Computed values

an O vacancy in amorphous In-Zn oxide (In:Zn = 2:1), mean over sites
functional: HSE06 (relaxed in HSE06)
remark: a learned potential made the glass; not checked against measurements
lowest single-step vacancy migration energy, charge state +2: 0.63 eV

clean m-HfO2(-111), reaction Hf* + 2 Ga(CH3)3(g) → [2 Ga in Hf's place, with 2 CH3 adsorbed]* + Hf(CH3)4(g) at a top Hf atom (originally bonded to 6 O), 1.31 nm² slab cell
functional: HSE06-D3(BJ)//r²SCAN+rVV10
remark: not checked against measurements
reaction energy ΔE of the surface conversion: 3.07 eV

the reaction MoOF4* + Si(CH3)3* → MoOF3* + SiF(CH3)3* on Mo(110)
functional: rev-vdW-DF2
remark: this method puts whole depositions too far uphill
ΔE_r (each adsorbed species calculated separately): -0.04 eV

Ir(EtCp)(cod) adsorbed on Ir(111), cod: 1,5-cyclooctadiene
functional: rev-vdW-DF2
remark: this method missed its lab check on binding energies
ΔG of adsorption at 200 °C and a pressure of 10 Pa, harmonic adsorbate model: 0.08 eV
ΔG of adsorption at 300 °C and a pressure of 10 Pa, harmonic adsorbate model: 0.37 eV
ΔG of adsorption at 400 °C and a pressure of 10 Pa, harmonic adsorbate model: 0.65 eV

a-SiO2 (4.1 OH/nm²), reaction SiMe3(NHSiMe3) → hmds* + H* (by N-H scission, opening one of the surface's Si-O bonds; SiMe3(NHSiMe3) = hexamethyldisilazane), in-plane cell area 1.45 nm²
functional: ωB97M-V//r²SCAN+rVV10
remark: not checked against measurements; one patch of a glass that a learned potential made; the slab has a lower form
E(adsorbed products) − E(separated reactants): -0.64 eV

NH3 adsorbed on the hydroxylated (1-102) surface of α-Al2O3 carrying 4.1 terminal and 4.1 bridging OH per nm², coverage 0.82 × 10¹⁴ cm⁻², molecular state
functional: ωB97M-V//r²SCAN+rVV10
remark: not checked against measurements
energy of adsorption, negative when adsorption is favorable: -1.98 eV

wurtzite AlN (P63mc), Sr on Al's site
functional: DD-RSH-CAM
remark: a lower state may be missing; this method missed its lab check
(+2/+1) thermodynamic transition level above the valence band edge: 0.77 eV
(+2/+1) thermodynamic transition level below the conduction band edge: 5.62 eV
(+1/0) thermodynamic transition level above the valence band edge: 1.37 eV
(+1/0) thermodynamic transition level below the conduction band edge: 5.03 eV
(0/-1) thermodynamic transition level above the valence band edge: 1.98 eV
(0/-1) thermodynamic transition level below the conduction band edge: 4.41 eV

reaction Si(OH)3-OTi(OH)3 + HF2⁻ (aqueous Si–O cleavage, Ti silicate cluster model), explicit solvation by 3 further H2O, 1 mol dm⁻³ etchant, by an associative mechanism
functional: r²SCAN-D4/SMD//B3LYP-D4
remark: this method missed its lab check; the metal has fewer neighbors than in many solids, so may react far more easily than its film; the metal may hold too few waters; forms with a further bridge, which can be much lower, were left out
overall free-energy barrier ΔG‡ (25 °C, largest climb from the reactants or any earlier minimum): 48.7 kJ mol⁻¹
log₁₀(k_TST/s⁻¹) per bond (25 °C, [etchant] = 1 M): 4.3

ordered In0.125Al0.875N (Cm), Cd_In center, ordered alloy, Cd and In chemical potentials of 0 and 0 eV, respectively, referenced to the pure elements
functional: r²SCAN with HSE06 band edges + a polaron self-interaction correction
remark: not checked against measurements
defect formation energy at the valence band maximum (q = 0): 2.77 eV

polar o-phase (Pca21) Hf0.25Zr0.75O2 containing uncompensated O vacancies at a site concentration of 4.69%, cell and ions relaxed to zero stress, single Zr24Hf8O61 SQS cell
functional: r²SCAN+rVV10
unit-cell volume per cation site: 33.50 Å^3
⟨δ_polar⟩ of the anions from fluorite sites: 0.315 Å

Ru(CH3C(CH2)CHC(CH2)CH2)(ads) on Ru(10-15)
functional: rev-vdW-DF2
shortest ruthenium-ruthenium bond from adsorbate to surface: 2.48 Å
shortest C–Ru bond length between adsorbate and surface: 2.17 Å
d_max(Ru-C) within the adsorbate: 2.25 Å
r_max(C–C), adsorbate-internal bonds: 1.52 Å

one Ru atom on free-standing monolayer 1T-PtSe2 with two Se vacancies, one in each face and as close as they can be
functional: rev-vdW-DF2 on r²SCAN+rVV10 geometries
remark: the same calculation in r2SCAN+rVV10 missed its lab check; a lower state that displaces an atom of the sheet isn't counted
E_ads at the most favorable site, referenced to the isolated atom, positive for binding: 5.08 eV
energy relative to an adatom on the pristine sheet at its deepest site: -1.57 eV

gaseous H2NCH2CH2NH2⁺, doublet, cation of: ethylenediamine
functional: ωB97X-D3(BJ)
charge on each NH2 unit by Hirshfeld partitioning: 0.28 e
charge on each CH2 unit by Hirshfeld partitioning: 0.22 e
Hirshfeld spin population per NH2 group: 0.28
Hirshfeld spin population per CH2 group: 0.22

reaction CuCl* → Cu* + Cl* on Al-terminated θ-CuAl2(001) precovered with 6.8 CH3 per nm², slab cell with a surface area of 1.46 nm²
functional: r²SCAN+rVV10//rev-vdW-DF2
remark: the same calculation in rev-vdW-DF2 missed its lab check on clean surfaces' barriers; the surface itself rearranges; the layer rearranges into a higher form than its reference, and a lower one may exist; an adsorbed state may be short-lived; the saddle has no imaginary mode on a rigid slab
E_TS − E_IS, with the adsorbed reactant as initial state: 0.44 eV

amorphous InGaZnO_x (In/Ga/Zn molar ratio 1/1/4), O atom (neighbours Zn at 1.92 Å (which has 4 O), Zn at 2.00 Å (4 O), Zn at 2.01 Å (4 O), Zn at 2.05 Å (4 O); 2.42 Å from the defect) at an O vacancy (charge +2; the missing O was bonded to 1 Ga and 3 Zn; nearest metals Zn at 2.2 Å, Zn at 2.4 Å, Ga at 2.4 Å, Zn at 2.6 Å and Ga at 3.1 Å)
functional: LAK ΔSCF on r²SCAN geometries
remark: not checked against measurements; a learned potential made the glass; without the cell's charged background, about 0.2 eV higher per unit of positive charge
core-electron binding energy shift ΔCEBE of O 1s from the O mean in the defect-free film: 0.54 eV

acid hydrolysis of the Ga–As bond in the GaAs cluster model Ga(OH)2(H2O)-AsH2 by aqueous H3O⁺, no further explicit waters, etchant at 1 mol/L, hydrolysis
functional: LC-ωPBE-D3(BJ)/SMD//B3LYP-D4
remark: this method missed its lab check; the metal has fewer neighbors than in many solids, so may react far more easily than its film; the metal may hold too few waters; with so few waters the separated reactants lie too high, so the etchant seems too reactive; ωB97M-V's barriers on metals are below measured ones
overall free-energy barrier ΔG‡ (25 °C, largest climb from the reactants or any earlier minimum): 62.6 kJ mol⁻¹
log₁₀(k_TST/s⁻¹) per bond (25 °C, [etchant] = 1 M): 1.8

freestanding Hf0.5Zr0.5O2 membrane with (110) faces and 2 cation layers, derived from the centrosymmetric Pbcn polymorph, clean slab, Hf and Zr on alternating planes, indexed to a 5.0 × 5.7 × 5.2 Å bulk cell
functional: HSE06 on r²SCAN+rVV10 geometries
remark: not checked against measurements; the film left that phase as it relaxed, and what it became depends on the search; the k-mesh can miss a band edge
ionization energy averaged over both surfaces: 7.31 eV
E_vac − E_CBM averaged over both faces: 1.59 eV
theoretical energy band gap (counting any surface states): 5.72 eV

InGaZnO4 quenched into the amorphous state at 3 K ps⁻¹, Ga atom (bonded to 4 O at 1.84 to 1.87 Å), non-defective cell, melt-quench realization 4
functional: DFT-r2SCAN
remark: such values missed their lab check; a learned potential made the glass
gallium-71 quadrupolar coupling C_Q: 16.6 MHz
asymmetry η_Q of the quadrupole coupling tensor: 0.55

bare TiN(100) surface, (1-ethyl-1,4-cyclohexadiene)(ethylbenzene)ruthenium adsorbed on a full inhibitor layer of pyridine (bound by pyridine → C5H4N* + ½ H2; 4.5 per nm²), less one molecule per cell,, in-plane cell area 1.78 nm²
functional: transition-state theory on optB88-vdW//r²SCAN+rVV10
remark: not checked against measurements; its electronic state is in doubt; with estimated vibrations
base-10 logarithm of the rate constant for desorption of the intact molecule in s⁻¹ at 150 °C: 10.9
base-10 logarithm of the rate constant for desorption of the intact molecule in s⁻¹ at 250 °C: 12.5

O interstitial in amorphous In-Ga-O (In:Ga = 1:1), site forming a peroxide in charge state 0, one O bonded to Ga (1.90 Å) and In (2.43 Å), the other to two In (2.12 and 2.14 Å)
functional: DFT-r2SCAN
remark: a learned potential made the glass; not checked against measurements, and a related check on crystals missed; a single hole may be bound too weakly; one site in one model
effective correlation energy U: -0.26 eV

Σ7 (321)[-111] symmetric tilt grain boundary in fluorite CoSi2
functional: DFT-r2SCAN
remark: may include another fault beside the boundary; a lower structure may exist
maximum interstitial hole radius (hole center to nearest nucleus): 2.34 Å

gas-phase dissociation AlMe2(OSiH3) → AlMe(OSiH3) + CH3
functional: CCSD(T)//ωB97X-D3(BJ)
remark: not checked against measurements
energy required to break the bond at T = 0 K: 3.53 eV

elementary step MoBr4(ads) + H(ads) → MoBr3(ads) + HBr(ads) on tetragonal MoSi2(112) with Si termination
functional: r²SCAN+rVV10//rev-vdW-DF2
remark: this method puts whole depositions too far uphill
ΔE_r (each adsorbed species calculated separately): -0.09 eV

zinc blende GaAs (F-43m), Ge_Ga center, chemical potentials referenced to the elemental phases
functional: DFT-HSE06
remark: not checked against measurements
E_form (E_F at midgap): 1.07 eV
favored charge state for the Fermi level at the gap center: 1 e
defect formation energy at the valence band maximum (q = +1): 0.39 eV

Br overlayer of adatoms on Al-terminated Al3Ti(110), slab cell with a surface area of 1.4 nm²
functional: rev-vdW-DF2
remark: the surface itself rearranges; at best metastable in rev-vdW-DF2; may be far too high, as forms that rebuild the surface were set aside
eΦ at an adsorbate coverage of 9.3 per nm²: 5.41 eV
mean net charge per adsorbate from Bader analysis, coverage 9.3 per nm²: -0.76 e

Ge-substituted InAs (F-43m, In-site dopant fraction 6.25%, dopant concentration 1.1×10²¹ cm⁻³), non-SOC calculation, ordered array of charge-neutral dopants, undoped r2SCAN+rVV10 cell parameters
functional: HSE06 on r²SCAN geometries
remark: not checked against measurements
change in VBM energy due to doping, with the host atom cores as reference: -0.060 eV
unfolded weight at the valence band edge E_v: 98 %
germanium character of the valence band edge: 0.8 %
host-core-aligned shift of the conduction band minimum (CBM) with doping: -0.295 eV
unfolded spectral weight of the conduction band minimum: 91 %
proportion of the CBM wavefunction residing on Ge: 5.9 %

bare Ge(001)-2×1 surface, reaction SiH2(g) → SiH2* (addition to dangling bonds; the Si atom bridges the two sites) at neighbouring atoms of two dimers in one row (bare Ge and bare Ge), in-plane supercell area 2.56 nm²
functional: r²SCAN+rVV10
remark: a structure isn't fully relaxed
zero-point vibrational contribution to the energy of reaction, with the separated reactants as the zero of energy and the product as the final state: 0.15 eV

the gas-phase dissociative electron attachment e⁻ + Al(SiH3)Cl → Al(SiH3)⁻ + Cl
functional: PBE0-D3(BJ)//ωB97X-D3(BJ)
remark: not checked against measurements
E_th (thermochemical, 0 K): 3.09 eV

anatase TiO2 (I41/amd), Mn on Ti's site
functional: DFT-HSE06
nearest-neighbor Mn-O distance (charge state +3): 1.81 Å
manganese displacement from the lattice site in the +3 charge state: 0.08 Å
nearest-neighbor Mn-O distance (charge state +2): 1.82 Å
manganese displacement from the lattice site in the +2 charge state: 0.09 Å
nearest-neighbor Mn-O distance (charge state +1): 1.84 Å
manganese displacement from the lattice site in the +1 charge state: 0.08 Å

BN_ads → B_ads + N_ads on RhAl(110), Al/Rh-terminated
functional: rev-vdW-DF2
remark: not checked against measurements
ΔE_r (each adsorbed species calculated separately): 0.94 eV

an isolated pair of neutral Ar and W atoms, lowest electronic state found, classical scattering by the repulsive part of the potential, by centre-of-mass energy
functional: scalar-relativistic Hartree-Fock
remark: not checked against measurements
momentum-transfer cross section at 100 eV: 4.45 Å²
momentum-transfer cross section at 300 eV: 2.67 Å²
momentum-transfer cross section at 1000 eV: 1.41 Å²
momentum-transfer cross section at 3000 eV: 0.726 Å²

β-Si3N4(0001) surface with 6.0 NH2 and 6.0 NH groups per nm², N atom (in C7H13N2Zr; bonded to 2 H and Zr; donating an H bond to N) of the adsorbed product of the step N-Zr(C5H5)(NMe2)2* + NH3 → N-Zr(C5H5)(NH2)(NMe2)* + HNMe2 (earlier: ZrCp(NMe2)3 binds at N-H and loses NMe2 as HNMe2), adsorption density 0.67 nm⁻²
functional: r²SCAN on r²SCAN+rVV10 geometries
remark: the product may have lower forms
Bader charge on N in the ground state: -1.43 e
Bader charge on N in the core-hole state, including the charge of the hole: -1.30 e
screening electrons gained by the adsorbate with the core hole (Bader count, which overstates charge transfer): 0.18